Computed values

When the (11-20) surface of AgAl6 (space group R-3) (3.8 Å film) is calculated with PBE, the theoretical energy band gap is 0.00 eV.

We ran LDA on NbC (niobium carbide) (space group P-6m2, hexagonal) and found that its theoretical energy band gap is 0.00 eV. Experiment gives NbC (NaCl type, Fm-3m) a band gap of 0 eV (a metal, no gap).

When a sheet of Sr2CuO2I2 (space group I4/mmm, tetragonal) (1L nanosheet) is calculated with PBE+D3, the theoretical energy band gap is 0.00 eV.

When HfZr2GeO8 (space group P2/m, monoclinic) is calculated with mBJ, the theoretical energy band gap is 3.70 eV.